DFT results

Task: estimate the r2SCAN result for VNi₁₄Al in P4/mmm, no. 123.
Answer: mean Bader basin volume (V) 9.1 Å³, mean Bader basin volume (Ni) 11.3 Å³ and mean Bader basin volume (Al) 4.7 Å³

Q: What does r2SCAN+rVV10 give for Cs₄TlCl₆ in R3̄, no. 148?
A: The mean Bader basin volume (Cs) is 38.3 Å³, the mean Bader basin volume (Tl) is 23.2 Å³ and the mean Bader basin volume (Cl) is 35.0 Å³.

Task: estimate the r2SCAN+U+rVV10 result for Rb₃Cu₂Br₂Cl₅ in I4/mmm, no. 139.
Answer: mean Bader basin volume (Rb) 26.2 Å³, mean Bader basin volume (Cu) 10.8 Å³, mean Bader basin volume (Br) 40.6 Å³ and mean Bader basin volume (Cl) 25.8 Å³

Task: estimate the r2SCAN+rVV10 result for Na₃LiAt₄ in Cmmm, no. 65.
Answer: mean Bader basin volume (Na) 10.4 Å³, mean Bader basin volume (Li) 4.7 Å³ and mean Bader basin volume (At) 59.4 Å³

Task: estimate the r2SCAN result for LaSc₈ in I4/mmm, no. 139.
Answer: mean Bader basin volume (La) 34.1 Å³ and mean Bader basin volume (Sc) 25.2 Å³

Q: What does r2SCAN give for Cr₂Rh₃ in I4/mmm, no. 139?
A: The mean Bader basin volume (Cr) is 10.2 Å³ and the mean Bader basin volume (Rh) is 15.8 Å³.

Q: What does r2SCAN give for La₂Rh₃Si₅ in Ibam, no. 72?
A: The mean Bader basin volume (La) is 19.8 Å³, the mean Bader basin volume (Rh) is 19.7 Å³ and the mean Bader basin volume (Si) is 15.3 Å³.

Q: What does r2SCAN give for Hf2ZrCo2 in P4/mbm?
A: The mean Bader basin volume (Hf) is 15.3 Å³, the mean Bader basin volume (Zr) is 17.8 Å³ and the mean Bader basin volume (Co) is 19.0 Å³.

Q: What does r2SCAN give for Dy₄MgRh in F4̄3m, no. 216?
A: The mean Bader basin volume (Dy) is 24.9 Å³, the mean Bader basin volume (Mg) is 25.3 Å³ and the mean Bader basin volume (Rh) is 32.0 Å³.

Task: estimate the r2SCAN result for CaAgGa₂Al₂ in P3̄m1, no. 164.
Answer: mean Bader basin volume (Ca) 14.0 Å³, mean Bader basin volume (Ag) 21.4 Å³, mean Bader basin volume (Ga) 27.2 Å³ and mean Bader basin volume (Al) 13.0 Å³

Q: What does r2SCAN give for CrCoAl₅ in P4/mmm, no. 123?
A: The mean Bader basin volume (Cr) is 14.4 Å³, the mean Bader basin volume (Co) is 29.0 Å³ and the mean Bader basin volume (Al) is 12.1 Å³.

Task: estimate the r2SCAN result for Ca₂YSbO₆ in R3, no. 146.
Answer: mean Bader basin volume (Ca) 12.3 Å³, mean Bader basin volume (Y) 12.2 Å³, mean Bader basin volume (Sb) 9.0 Å³ and mean Bader basin volume (O) 14.8 Å³

Q: What does r2SCAN give for La(SeO₃)₂ in P2₁/c, no. 14?
A: The mean Bader basin volume (La) is 18.4 Å³, the mean Bader basin volume (Se) is 14.7 Å³ and the mean Bader basin volume (O) is 16.2 Å³.

Q: What does r2SCAN give for Zr₂PdAl₆ in P3̄m1, no. 164?
A: The mean Bader basin volume (Zr) is 16.4 Å³, the mean Bader basin volume (Pd) is 26.7 Å³ and the mean Bader basin volume (Al) is 15.8 Å³.

Q: What does r2SCAN give for Ca₂Co₂SiC in Immm, no. 71?
A: The mean Bader basin volume (Ca) is 13.9 Å³, the mean Bader basin volume (Co) is 18.2 Å³, the mean Bader basin volume (Si) is 22.4 Å³ and the mean Bader basin volume (C) is 14.7 Å³.

Task: estimate the r2SCAN+rVV10 result for Cd₂ZnSe₃ in Imm2, no. 44.
Answer: mean Bader basin volume (Cd) 21.8 Å³, mean Bader basin volume (Zn) 14.9 Å³ and mean Bader basin volume (Se) 33.0 Å³

Task: estimate the r2SCAN result for La7Ir4Pd in Cm.
Answer: mean Bader basin volume (La) 24.6 Å³, mean Bader basin volume (Ir) 34.0 Å³ and mean Bader basin volume (Pd) 31.8 Å³

Q: What does r2SCAN give for La₂YPt₂AgIn₃ in Amm2, no. 38?
A: The mean Bader basin volume (La) is 21.9 Å³, the mean Bader basin volume (Y) is 16.3 Å³, the mean Bader basin volume (Pt) is 29.1 Å³, the mean Bader basin volume (Ag) is 22.9 Å³ and the mean Bader basin volume (In) is 24.2 Å³.

Q: What does r2SCAN give for Sr3CdPdO6 in R-3c?
A: The mean Bader basin volume (Sr) is 16.1 Å³, the mean Bader basin volume (Cd) is 15.8 Å³, the mean Bader basin volume (Pd) is 10.5 Å³ and the mean Bader basin volume (O) is 13.4 Å³.

Task: estimate the r2SCAN result for Ti₅Co₆Ga in Immm, no. 71.
Answer: mean Bader basin volume (Ti) 9.6 Å³, mean Bader basin volume (Co) 15.7 Å³ and mean Bader basin volume (Ga) 14.2 Å³

Q: What does r2SCAN give for Y₂Rh₄Cu₂B in I4/mmm, no. 139?
A: The mean Bader basin volume (Y) is 13.0 Å³, the mean Bader basin volume (Rh) is 18.4 Å³, the mean Bader basin volume (Cu) is 13.3 Å³ and the mean Bader basin volume (B) is 7.1 Å³.

Task: estimate the r2SCAN result for Mg₃Pd₂Ga in P4/mmm, no. 123.
Answer: mean Bader basin volume (Mg) 5.8 Å³, mean Bader basin volume (Pd) 27.2 Å³ and mean Bader basin volume (Ga) 27.5 Å³

Q: What does r2SCAN give for BaNi2Sn2 in C2/m?
A: The mean Bader basin volume (Ba) is 27.3 Å³, the mean Bader basin volume (Ni) is 17.2 Å³ and the mean Bader basin volume (Sn) is 27.6 Å³.

Q: What does r2SCAN+rVV10 give for C12H16F6N2O4V2 in P-1?
A: The mean Bader basin volume (N) is 13.2 Å³, the mean Bader basin volume (H) is 3.9 Å³, the mean Bader basin volume (V) is 7.2 Å³, the mean Bader basin volume (C) is 10.5 Å³, the mean Bader basin volume (O) is 16.8 Å³ and the mean Bader basin volume (F) is 14.8 Å³.

Task: estimate the r2SCAN+rVV10 result for Y₃Sb₂As in P3̄m1, no. 164.
Answer: mean Bader basin volume (Y) 16.4 Å³, mean Bader basin volume (Sb) 41.0 Å³ and mean Bader basin volume (As) 35.3 Å³

Task: estimate the r2SCAN result for Sc₆IrGe₂ in P6̄2m, no. 189.
Answer: mean Bader basin volume (Sc) 12.8 Å³, mean Bader basin volume (Ir) 39.8 Å³ and mean Bader basin volume (Ge) 34.1 Å³

Q: What does r2SCAN+rVV10 give for C₆H₇ClINO₄ in P1̄, no. 2?
A: The mean Bader basin volume (C) is 10.9 Å³, the mean Bader basin volume (H) is 4.6 Å³, the mean Bader basin volume (O) is 16.2 Å³, the mean Bader basin volume (N) is 12.4 Å³, the mean Bader basin volume (I) is 43.1 Å³ and the mean Bader basin volume (Cl) is 5.3 Å³.

Task: estimate the r2SCAN+rVV10 result for LiSnCl₃ in R3c, no. 161.
Answer: mean Bader basin volume (Li) 3.5 Å³, mean Bader basin volume (Sn) 26.0 Å³ and mean Bader basin volume (Cl) 30.6 Å³

Q: What does r2SCAN give for Ga₅Al₂ in P4/mbm, no. 127?
A: The mean Bader basin volume (Ga) is 19.4 Å³ and the mean Bader basin volume (Al) is 12.4 Å³.

Task: estimate the r2SCAN result for CaSc₂Ga₃ in P4/mmm, no. 123.
Answer: mean Bader basin volume (Ca) 14.4 Å³, mean Bader basin volume (Sc) 12.4 Å³ and mean Bader basin volume (Ga) 27.6 Å³

Task: estimate the r2SCAN result for anti-ThCr2Si2-type Ce₂BiO₂ in I4/mmm, no. 139.
Answer: mean Bader basin volume (Ce) 19.7 Å³, mean Bader basin volume (Bi) 43.8 Å³ and mean Bader basin volume (O) 13.1 Å³

Q: What does r2SCAN+rVV10 give for SnVTe₄ in C2/m, no. 12?
A: The mean Bader basin volume (Sn) is 20.8 Å³, the mean Bader basin volume (V) is 11.8 Å³ and the mean Bader basin volume (Te) is 35.8 Å³.